## La2C2Bi (C2/c)
DFT (r2SCAN) results
real part of the dielectric function at 633 nm: 5.8
ε<sub>2</sub> at 633 nm: 10

## NiAgZn<sub>2</sub> (P4/mmm)
DFT (r2SCAN) results
real part of the dielectric function at 633 nm: -9.3
ε<sub>2</sub> at 633 nm: 9.1

## Mg<sub>9</sub>In<sub>2</sub>Sn (P4/mmm)
DFT (r2SCAN) results
real part of the dielectric function at 633 nm: -27
ε<sub>2</sub> at 633 nm: 25

## Nb5GaSi2 (I4/mcm)
DFT (r2SCAN) results
real part of the dielectric function at 633 nm: 3.3
ε<sub>2</sub> at 633 nm: 25

## La<sub>2</sub>RuCuN (P4/mmm)
DFT (r2SCAN) results
real part of the dielectric function at 633 nm: -5.9
ε<sub>2</sub> at 633 nm: 20

## LiZnGe (P-6m2)
DFT (r2SCAN) results
real part of the dielectric function at 633 nm: 22
ε<sub>2</sub> at 633 nm: 26

## BaAuZnSn<sub>2</sub> (I-4m2)
DFT (r2SCAN) results
real part of the dielectric function at 633 nm: 6.8
ε<sub>2</sub> at 633 nm: 21

## Nb<sub>5</sub>Ru<sub>6</sub>Zn (Cmmm)
DFT (r2SCAN) results
real part of the dielectric function at 633 nm: 14
ε<sub>2</sub> at 633 nm: 31

## MgPt5Bi (P4/mmm)
DFT (r2SCAN) results
real part of the dielectric function at 633 nm: -9.0
ε<sub>2</sub> at 633 nm: 32

## Zr<sub>2</sub>TcTl (P4/mmm)
DFT (r2SCAN) results
real part of the dielectric function at 633 nm: 5.2
ε<sub>2</sub> at 633 nm: 33

## Tb<sub>3</sub>Tl<sub>5</sub> (Cmcm)
DFT (r2SCAN) results
real part of the dielectric function at 633 nm: -5.4
ε<sub>2</sub> at 633 nm: 22

## Na<sub>2</sub>PtBr<sub>5</sub> (Cmcm)
r2SCAN+rVV10 results
real part of the dielectric function at 633 nm: 3.2
ε<sub>2</sub> at 633 nm: 0.55

## PdPt5Zn6 (P2/m)
DFT (r2SCAN) results
real part of the dielectric function at 633 nm: -5.5
ε<sub>2</sub> at 633 nm: 14

## La<sub>2</sub>Ag<sub>3</sub>Ga (Pmm2)
DFT (r2SCAN) results
real part of the dielectric function at 633 nm: -7.7
ε<sub>2</sub> at 633 nm: 15

## Ni3Sb2Se2 (C2/m)
DFT (r2SCAN) results
real part of the dielectric function at 633 nm: -1.0
ε<sub>2</sub> at 633 nm: 19

## MgPd3Au12 (P4/mmm)
DFT (r2SCAN) results
real part of the dielectric function at 633 nm: -8.0
ε<sub>2</sub> at 633 nm: 11

## PbLaPaO<sub>2</sub> (I4mm)
DFT (r2SCAN) results
real part of the dielectric function at 633 nm: 6.6
ε<sub>2</sub> at 633 nm: 9.8

## LaNiPdSn2 (P4/nmm)
DFT (r2SCAN) results
real part of the dielectric function at 633 nm: -3.9
ε<sub>2</sub> at 633 nm: 12

## PdBe<sub>5</sub> (F-43m)
DFT (r2SCAN) results
real part of the dielectric function at 633 nm: 7.2
ε<sub>2</sub> at 633 nm: 24

## Pt<sub>6</sub>AgSn (P4/mmm)
DFT (r2SCAN) results
real part of the dielectric function at 633 nm: -9.5
ε<sub>2</sub> at 633 nm: 27

## Rh<sub>2</sub>FeAl (Fm-3m)
DFT (r2SCAN) results
real part of the dielectric function at 633 nm: 11
ε<sub>2</sub> at 633 nm: 24

## CaAg<sub>2</sub>Sn<sub>2</sub> (I4/mmm)
DFT (r2SCAN) results
real part of the dielectric function at 633 nm: 1.3
ε<sub>2</sub> at 633 nm: 12

## Y<sub>3</sub>Ag<sub>4</sub>In<sub>2</sub> (C2/m)
DFT (r2SCAN) results
real part of the dielectric function at 633 nm: -7.0
ε<sub>2</sub> at 633 nm: 11

## MgAgAs-type YbPdSb
DFT (r2SCAN) results
real part of the dielectric function at 633 nm: 9.2
ε<sub>2</sub> at 633 nm: 4.1